oxygen vacancy (V_O) close to the interface between amorphous La$_{2}$O$_{3}$ and amorphous HfO$_{2}$, site in the amorphous HfO$_{2}$ film, 5.4 Å off interface 1, CN = 3 (Hf) | r2SCAN (remark: one site in one model; the glass itself may hold the carrier; not converged with the cell's size; a lower structure may be missing; the same calculation in HSE06 missed its lab check) | (+2/0) charge transition level above the VBM of amorphous La$_{2}$O$_{3}$ 3.18 eV
interstitial O atom in the vicinity of the a-La$_{2}$O$_{3}$/a-SiO$_{2}$ interface, 1.8 Å inside a-La$_{2}$O$_{3}$ from interface 1, La coordination number 4 (q = +2) and 4 (q = -2) | TASK (remark: one site in one model; a metastable level in HSE06; the defect moves or rebonds away from this site; not converged with the cell's size; its depth differs with its charge; the same calculation in HSE06 missed its lab check) | (+2/+1) charge transition level above the VBM of amorphous La$_{2}$O$_{3}$ 1.01 eV